First-principles data

amorphous Ga$_{2}$O$_{3}$, Ga atom (bonded to 5 O; 3.06 Å from the defect) at interstitial H (charge -1; as a hydroxyl; nearest metals Ga at 2.4 Å, Ga at 2.7 Å, Ga at 2.8 Å, Ga at 2.9 Å and Ga at 3.1 Å) by LAK on r2SCAN geometries (remark: such values missed their lab check; a learned potential made the glass; metals trap two of the electrons, and in HSE06 such forms are almost never as stable as charge +1) => C_Q (e²qQ/h) of ⁷¹Ga 11.1 MHz